Computed values

We ran optB88-vdW//r2SCAN+rVV10 on tetrakis(dimethylamido)hafnium adsorbed on a full inhibitor layer of benzotriazole (bound by benzotriazole → C6H5N3*; 1.9 per nm²) on bare Ru(0001) (1.57 nm² cell) (remark: not checked against measurements) and found that its non-dissociative adsorption energy (negative if bound) is -1.30 eV.
We ran r2SCAN+rVV10 on aniline adsorbed on dried amorphous SiO2, with strained, exposed Si and 1.4 free OH per nm² (1.45 nm² cell) (remark: not checked against measurements; one patch of a glass that a learned potential made; the slab has a lower form) and found that its non-dissociative adsorption energy (negative if bound) is -1.78 eV.
We ran optB88-vdW//r2SCAN+rVV10 on tetrakis(ethylmethylamido)hafnium adsorbed on a full inhibitor layer of (dimethylamino)trimethylsilane (bound by SiMe3(NMe2) → SiC5H14N* + ½ H2; 2.0 per nm²) on clean W(110) surface (A = 1.48 nm² per cell) (remark: not checked against measurements; its electronic state is in doubt) and found that its non-dissociative adsorption energy (negative if bound) is -1.04 eV.
When tetrakis(tert-butoxo)hafnium adsorbed on a full inhibitor layer of acetic acid (bound by AcOH + NH2* → C2H3O2* + NH3; 4.3 per nm²), less one molecule per cell, on amorphous Si3N4 with 4.3 NH2 and 4.3 NH per nm² (1.16 nm² cell) is calculated with rev-vdW-DF2//r2SCAN+rVV10 (remark: not checked against measurements; crowded by its periodic images; one patch of a glass that a learned potential made; the slab has a lower form), the non-dissociative adsorption energy (negative if bound) is -1.04 eV.
When ethanethiol adsorbed on amorphous Al2O3 with 7.2 OH per nm² (1.11 nm² cell) is calculated with r2SCAN+rVV10 (remark: not checked against measurements; one patch of a glass that a learned potential made; the slab has a lower form), the non-dissociative adsorption energy (negative if bound) is -0.85 eV.